Simulation summary

Crystal  Method  Remark  Result
film of NiAl(110) on ZrOS(110)  r²SCAN+rVV10  this method failed a lab check: work of separation  work of separation 1.22 J/m²
film of Pt₃Ge₂(001) on ScTaO₄(111̄)  r²SCAN+rVV10  this method failed a lab check: work of separation  work of separation 0.69 J/m²
film of fcc Co(100) on InBi(001)  r²SCAN+rVV10  -  work of separation 1.20 J/m²; shortest distance across 2.76 Å; contact potential 0.06 eV
film of HfGeTe₄(010) on AlP(110)  r²SCAN+rVV10  -  work of separation 0.39 J/m²; shortest distance across 2.92 Å; interface dipole -0.71 eV
film of Ag₃Sn(100) on AgTcO₄(101)  r²SCAN+rVV10  this method failed a lab check: work of separation  work of separation 0.98 J/m²
W(110) on AlF3(10−10) (rhombohedral trifluoride structure)  r²SCAN+rVV10  this method failed a lab check: a work of adhesion's change between two substrates  work of separation 0.99 J/m²; work of adhesion (at most twice the metal's surface energy) 0.99 J/m²; contact angle 138 degrees
Cd(0001) on ZrO2(111) (baddeleyite structure)  r²SCAN+rVV10  this method failed a lab check: a work of adhesion's change between two substrates  work of separation 0.51 J/m²; work of adhesion (at most twice the metal's surface energy) 0.51 J/m²; contact angle 84 degrees
film of NdS(100) on Cu₃Al(001)  r²SCAN+rVV10  -  work of separation 1.89 J/m²; shortest distance across 2.37 Å; contact potential -2.46 eV
film of YB₁₂(111) on LaNi₂(111)  r²SCAN+rVV10  -  work of separation 4.71 J/m²; shortest distance across 2.19 Å; contact potential 2.71 eV
film of Co₂MnSi(110) on Ir(110)  r²SCAN+rVV10  -  work of separation 5.25 J/m²; shortest distance across 2.45 Å; contact potential -0.31 eV
film of TiS₃(101) on CdCN₂(011̄2)  r²SCAN+rVV10  -  work of separation 0.40 J/m²; shortest distance across 2.81 Å; interface dipole -0.24 eV
CuZn(110) deposited on δ-MoN-structured MoN(0001)  r²SCAN+rVV10  -  work of separation 2.37 J/m²; work of adhesion (at most twice the metal's surface energy) 2.37 J/m²; contact angle 62 degrees; spacing 1.41 Å
film of cubic ZrO₂(111) on LiCl(100)  r²SCAN+rVV10  -  work of separation 0.32 J/m²; shortest distance across 1.99 Å; interface dipole 0.11 eV
film of HfSe₂(0001) on hexagonal CdS(112̄0)  r²SCAN+rVV10  -  work of separation 0.25 J/m²; shortest distance across 3.44 Å; interface dipole -0.26 eV
Ir(001) on Sr-ended SrHfO3(101) (orthorhombic perovskite structure)  r²SCAN+rVV10  this method failed a lab check: a work of adhesion's change between two substrates  work of separation 1.47 J/m²; work of adhesion (at most twice the metal's surface energy) 1.47 J/m²; contact angle 126 degrees
film of NaBr(100) on Mg₂Sn(111)  r²SCAN+rVV10  -  work of separation 0.40 J/m²; shortest distance across 2.75 Å; interface dipole -0.87 eV
film of hexagonal MoS₂(0001) on PbF₂(111)  r²SCAN+rVV10  -  work of separation 0.30 J/m²; shortest distance across 3.01 Å; interface dipole -0.08 eV
film of RbO(001) on K₂PdCl₄(201)  r²SCAN+rVV10  -  work of separation 0.46 J/m²; shortest distance across 2.54 Å; interface dipole -2.91 eV
P-6m2 MoC(10-10) on R-3m NaYS2(10-14)  r²SCAN+rVV10  this method failed a lab check: work of separation  work of separation 1.14 J/m²
P-3m1 HfTe2(0001) on I4/mcm Zr2Ni(110)  r²SCAN+rVV10  -  work of separation 1.78 J/m²; shortest distance across 2.81 Å; contact potential 1.37 eV
film of Al₂TiO₅(010) on SnS₂(0001)  r²SCAN+rVV10  -  work of separation 0.31 J/m²; shortest distance across 2.95 Å; interface dipole 0.12 eV
film of TiSi(001) on SnS₂(0001)  r²SCAN+rVV10  this method failed a lab check: work of separation  work of separation 1.60 J/m²
P63/mmc Ti2AlC(0001) on Cc Cu2GeSe3(010)  r²SCAN+rVV10  this method failed a lab check: work of separation  work of separation 3.45 J/m²
film of AlP(110) on Bi₂SiO₅(110)  r²SCAN+rVV10  -  work of separation 1.89 J/m²; shortest distance across 1.79 Å; interface dipole 2.20 eV